Calculated properties

The (100) surface of HfCoGe [Pnma] (12.8 Å film) was studied in DFT (PBEsol), where its surface energy equals 2.4 J/m2.

A 2D sheet of Ti₂ZrMoTe₈ was studied in DFT (r2SCAN), where its lattice constant a equals 6.644 Å, its lattice constant b equals 7.641 Å and its height between the outermost atoms equals 3.509 Å.

A neutral vacancy on the Hg sublattice (V_Hg) in monoclinic Cu₂HgSnS₂Se₂ [C2, monoclinic] (supercell size: 32 atoms) was studied in DFT (r2SCAN), where its mean outward shift of the defect site's first shell of neighbours equals -0.195 Å and its largest shift of a host atom equals 0.264 Å.

Within DFT (PBEsol), the (010) surface of La2AlSi [Amm2] (6.7 Å film) is found to have a density of states within about 0.2 eV of the Fermi level of 1.250 states/eV per atom.

A sheet of TaWS3Se [Cm] (1 layer) was studied in HSEsol, where its computed band gap equals 0.0 eV.

Within HSE03, a Cl-on-F substitution (Cl_F) (site 2 of 3) in triclinic SbAuF₆ [P-1, triclinic] (substituted fraction x = 1/24) (remark: doubtful: the cell isn't fully relaxed) is found to have a computed widest gap near the Fermi level of 3.105 eV and a computed gap between filled and empty levels of 3.105 eV.

A Mn-on-Cr substitution (Mn_Cr) (next to 1 Cr, 1 Se and 5 Te) in monoclinic Cr₅Te₆Se₂ [C2/m, monoclinic] (substituted fraction x = 1/10) was studied in DFT (PBEsol), where its density of states within about 0.4 eV of the Fermi level equals 0.445 states/eV per atom, its spin polarisation near the Fermi level equals 48.03 %, its net spin moment of the cell equals 29.05 μB and its largest spin moment on one atom equals 3.260 μB.

Within optPBE-vdW, hexagonal FrZnBi(11-20) surface [P-6m2, hexagonal] (9.4 Å thick) (remark: doubtful: it includes the strain energy of another functional's geometry) is found to have a surface energy of 0.3 J/m2.

Within DFT (r2SCAN), a neutral vacancy on the H sublattice (V_H) (site 7 of 11) in monoclinic Sc₄H₁₁F [Cm, monoclinic] (supercell size: 32 atoms) (remark: doubtful: a label or description may not fit the structure that was computed) is found to have a mean outward shift of the defect site's first shell of neighbours of -0.226 Å and a largest shift of a host atom of 1.794 Å.

A Pt-on-Pd substitution (Pt_Pd) (site 3 of 3) in tetragonal La₂Pd₄InSi₃ [P-4m2, tetragonal] (substituted fraction x = 1/16) was studied in WC (remark: doubtful: it includes the strain energy of another functional's geometry), where its substitution energy equals -0.5 eV.

Nb3TiC2Ge2 [P3m1] was studied in DFT (r2SCAN), where its energy of formation equals -0.7 eV/atom.

monoclinic Cs₃GaP₂ [P2₁/c, monoclinic] was studied in r2SCANh, where its computed widest gap near the Fermi level equals 1.809 eV and its computed gap between filled and empty levels equals 1.809 eV.